Computed values

## TiO₂:Al (rutile, 2 Al_Ti + 1 V_O in 8 f.u.), (110) epilayer, -2% biaxial strain, most stable atomic arrangement identified, sp. gr. Cm, ideal rutile crystal axes chosen so that a ≤ b
PBEsol results
remark: not checked against measurements
lattice constant a: 4.543 Å
lattice constant b: 4.543 Å
lattice constant c: 2.889 Å
volume per formula unit: 29.74 Å³
largest deviation of a cell angle from 90°: 4.0 degrees

## Pca2₁ HfO₂ with Zr on 75% of cation sites, the dopants filling neighbouring cation planes one after another along b, variable-cell relaxation to zero stress, Zr₂₄Hf₈O₆₄ supercell
PBEsol results
lattice constant a: 5.249 Å
lattice constant b: 5.043 Å
lattice constant c: 5.063 Å

## Gd-doped wurtzite GaN with Gd on 16.7% of cation sites, (0001) layer biaxially strained by -2%, one Ga₄₀Gd₈N₄₈ quasirandom cell, no configurational averaging
r2SCAN results
remark: not checked against measurements
lattice constant a: 3.232 Å
lattice constant c: 5.360 Å

## wz-AlN:Ca,Hf with 16.7% Ca and 16.7% Hf as percentages of all cation sites, (0001) layer biaxially strained by -2%, one Al₃₂Ca₈Hf₈N₄₈ quasirandom cell, no configurational averaging
r2SCAN results
remark: not checked against measurements
lattice constant a: 3.236 Å
lattice constant c: 5.255 Å

## ZrO₂:Y (Pca2₁, 12.5% cation-site substitution, 3.12% of O sites vacant for charge balance), (001) layer biaxially strained by +2%, one Zr₂₈Y₄O₆₂ quasirandom cell, no configurational averaging
r2SCAN results
remark: not checked against measurements; a more distorted form of the stress-free polar phase is lower
lattice constant a: 5.404 Å
lattice constant b: 5.215 Å
lattice constant c: 5.105 Å

## PdTe2 [P-3m1]
RPBE results
remark: without dispersion, so weakly bound layers or chains may lie too far apart
lattice constant a: 4.137 Å
lattice constant c: 5.313 Å
observed: a = 4.037, c = 5.132 Å (merenskyite)

## ZrO₂ (Pca2₁) doped with Si at 6.25% of the cation sublattice, (111) layer biaxially strained by -2%, one Zr₃₀Si₂O₆₄ quasirandom cell, no configurational averaging
r2SCAN results
remark: not checked against measurements; the polar phase is strongly distorted
lattice constant a: 5.288 Å
lattice constant b: 5.028 Å
lattice constant c: 5.054 Å

## zinc blende GaN with Zn on 4.17% of the cation sites and Ti on 4.17% of the cation sites, stress-free, one quasi-random Ga44Zn2Ti2N48 cell
LDA results
remark: not checked against measurements
lattice constant a: 4.464 Å

## rutile cell of 8 TiO₂ formula units with 4 Ti replaced with In and 2 O atoms removed, lowest arrangement found, stress-free, space group Imma, the ideal rutile cell's axes a ≤ b
PBEsol results
remark: not checked against measurements; the rutile cell is probably only metastable
lattice constant a: 4.757 Å
lattice constant b: 4.757 Å
lattice constant c: 3.183 Å
volume per formula unit: 35.86 Å³
largest deviation of a cell angle from 90°: 5.4 degrees

## MgIn3 [Pm-3m]
r2SCAN results
lattice constant a: 4.598 Å
observed: a = 4.6 Å (L1_2 (AuCu3 type))

## Zr₅Sn₃B (zirconium tin boride) [No. 193]
r2SCAN results
lattice constant a: 8.553 Å
lattice constant c: 5.828 Å

## wurtzite GaN with Ca on 12.5% of the cation sites and Zr on 12.5% of the cation sites, stress-free, one quasi-random Ga36Ca6Zr6N48 cell
r2SCAN+rVV10 results
remark: not checked against measurements
lattice constant a: 3.316 Å
lattice constant c: 5.248 Å

## Ga-substituted AlN in the rocksalt structure (Ga cation-site fraction 83.3%), no applied stress, one SQS realization with cell contents Ga₄₀Al₈N₄₈
r2SCAN results
lattice constant a: 4.191 Å

## wz-AlN:Mg,Mo with 37.5% Mg and 12.5% Mo as percentages of all cation sites, no applied stress, one SQS realization with cell contents Al₂₄Mg₁₈Mo₆N₄₈
r2SCAN results
remark: not checked against measurements; an electronic state is unsure
lattice constant a: 3.267 Å
lattice constant c: 5.026 Å

## ZrO₂:Zn (Pca2₁, 9.38% cation-site substitution, 4.69% of O sites vacant for charge balance), no applied stress, one SQS realization with cell contents Zr₂₉Zn₃O₆₁
LDA results
remark: not checked against measurements
lattice constant a: 5.186 Å
lattice constant b: 5.003 Å
lattice constant c: 5.058 Å

## Ruddlesden-Popper Sr3Ti2O7 with 4 Ca for Sr in 2 formula units, lowest arrangement found, stress-free, space group Cmc21, the ideal Ruddlesden-Popper cell's axes a ≤ b
LDA results
remark: not checked against measurements
lattice constant a: 3.838 Å
lattice constant b: 3.838 Å
lattice constant c: 19.072 Å
volume per formula unit: 140.44 Å³
mean bond angle at the anions that join octahedra: 165.6 degrees
largest deviation of a cell angle from 90°: 0.6 degrees